the (100) tetragonal BaNbRhAs2 surface [#119] (film thickness 8.2 Å) was studied in DFT (PBEsol), where its surface energy equals 1.22 J m⁻².
A thin film exposing the (101) face of CuGa2Te4 (ca. 10 Å thick, in the ordered crystal's own setting, outermost Te sites occupied by S) was studied in v2-sregTM, where its work function φ equals 5.59 eV.
tetragonal FeZn2 [#141] was studied in HSE06 hybrid DFT, where its magnetic moment equals 0.91 μ_B/atom.
Within optPBE-vdW, a thin film exposing the (110) face of MnAl4 (approx. thickness: 9 Å, orientation: {210} (parent cubic basis)) is found to have a work function φ of 4.26 eV.
Within vdW-DF3-opt2, the (101) tetragonal Hf5CuZn4 surface [#123] (film thickness 9.5 Å) (remark: doubtful: it includes the strain energy of another functional's geometry) is found to have a surface energy of 2.18 J m⁻².
trigonal Y3As2Bi [#164] was studied in r2SCAN meta-GGA, where its near-Fermi-level density of states (DOS, window half-width ≈ 0.4 eV) equals 0.164 states/eV per atom.
the (001) monoclinic Au2Cu3Al2 surface [#12] (film thickness 6.3 Å) was studied in HSE06 hybrid DFT, where its work function φ equals 4.28 eV.
Within r2SCAN meta-GGA, the (311) L12-ordered Fe3Pt surface (film thickness 4.4 Å) is found to have a surface energy of 2.22 J m⁻².
Ag incorporated on the Pt sublattice in trigonal Sr3Pt [#149] (site fraction 1/6) was studied in AM05, where its near-Fermi-level density of states (DOS, window half-width ≈ 0.4 eV) equals 0.675 states/eV per atom.
Pb incorporated on the In sublattice (site 3 of 3) in monoclinic In6AlP7 [#5] (site fraction 1/12) was studied in DFT (PBEsol) (remark: doubtful: it relaxed to a cell whose proportions differ from the given one's by over 8%), where its substitution energy equals 1.53 eV.
MnFe2Co2 [P3m1] was studied in PBEsol+DMFT, where its largest screened d-shell local moment in the paramagnetic phase equals 2.681 μB and its max. d-shell μ_inst equals 3.153 μB.
Within r2SCAN meta-GGA, the (001) tetragonal TiNb4C4 surface [#87] (film thickness 8.9 Å) is found to have a nearest-neighbor distance averaged over all atoms of 2.117 Å, a separation of the film's two opposite outermost atomic planes of 6.853 Å and a minimum distance between any two atoms of 2.095 Å.
A neutral native B interstitial in rhombohedral Al2B4N5As [#146] (48 atoms per supercell) was studied in TM, where its net spin magnetisation per cell equals 1 μB and its maximum local spin moment equals 0.151 μB.
Within HISS, the (10-10) hexagonal HfMo2N3 surface [#182] (film thickness 8.7 Å) is found to have a theoretical bandgap of 0.00 eV.
Ir substituting for Ga in V2GaC [P63/mmc] (25% Ir) was studied in r2SCAN+SOC, where its near-Fermi-level density of states (DOS, window half-width ≈ 0.4 eV) equals 0.533 states/eV per atom.
Within optPBE-vdW, the (10-10) hexagonal U2Co3Si surface [#194] (film thickness 13.1 Å) is found to have a magnetic moment of 0.13 μ_B/atom.
The (101) surface of BaSr2Fe2O6 [I4/mmm] (7.6 Å film) was studied in r2SCAN meta-GGA (remark: not the ground state), where its nearest-neighbor distance averaged over all atoms equals 2.088 Å, its separation of the film's two opposite outermost atomic planes equals 7.325 Å and its minimum distance between any two atoms equals 1.838 Å.
Within r2SCAN+D3(BJ), a neutral Mo vacancy (site 1 of 2) in BaMoO3 [R-3m] (30-atom cell) is found to have a near-Fermi-level density of states (DOS, window half-width ≈ 0.4 eV) of 0.242 states/eV per atom, a spin polarization near the Fermi level of 73.93 % and a maximum local spin moment of 0.973 μB.
Na substituting for Co in hcp Co [P63/mmc] (1 in 36) was studied in DFT (PBEsol), where its a equals 2.469 Å, its length of lattice vector c equals 3.998 Å, its average distance from the dopant site to its 12 nearest neighbors equals 2.536 Å and its relative change in volume per atom equals 1.611 %.
A neutral La interstitial in La2Pt3Zn4In [P-4m2] (30-atom cell) was studied in MS-PBEl, where its near-Fermi-level density of states (DOS, window half-width ≈ 0.4 eV) equals 0.540 states/eV per atom.
Within mBEEF, the (010) monoclinic InAl3P4 surface [#8] (film thickness 7.9 Å) is found to have an electron affinity of 3.75 eV.
Within PET-OMAD-S (machine-learned potential), Al incorporated on the B sublattice in tetragonal ZrCo2BSi [#107] (site fraction 1/5) is found to have a substitution energy of 1.22 eV.
Fe substituting for Ti in NiAs-type TiSe [P63/mmc] (1 in 18) was studied in HSE03, where its net spin magnetisation per cell equals 4.625 μB and its maximum local spin moment equals 3.007 μB.
A neutral Ni antisite on the In site in cubic Ni4AuIn [#216] (24-site supercell, all Δμ = 0 relative to the elemental phases) was studied in HSE06 hybrid DFT (remark: not the ground state; doubtful: it includes the strain energy of another functional's geometry), where its formation enthalpy equals 1.45 eV.